Calculated properties

solid Lu(C9H19N2)(C5Me5)2 (C9H19N2 has SMILES CCC(=NC(C)C)[N-]C(C)C) (molecular crystal, sp. gr. P21/c, Z(primitive) = 4, assumed isotypic with the Y analogue) was studied in rev-vdW-DF2, where its average lutetium–nitrogen bond length equals 2.294 angstrom, its average lutetium–carbon bond length equals 2.638 angstrom, its closest intermolecular C···H contact equals 2.44 angstrom, its minimum intermolecular C–C distance equals 3.36 angstrom and its minimum intermolecular H–H distance equals 2.28 angstrom.

an O vacancy near the interface of Al2O3 on 4H-SiC(0001) (2.9 Å into the amorphous Al2O3 from interface 1, the Si face, (0001), of 4H-SiC against Al2O3, total charge +1, reaction: H in the O vacancy → the vacancy + H on a nearby anion) was studied in r2SCAN + harmonic transition-state theory (remark: one path at one site in one model; only H's modes are counted; no tunnelling; not checked against measurements), where its k$_{f}$,H/k$_{f}$,D at 125 °C equals 2.1, its k$_{f}$,H/k$_{f}$,D at 400 °C equals 1.7, its deuterium kinetic isotope effect (k$_{H}$/k$_{D}$) for the backward reaction at 125 °C equals 4.4 and its deuterium kinetic isotope effect (k$_{H}$/k$_{D}$) for the backward reaction at 400 °C equals 2.6.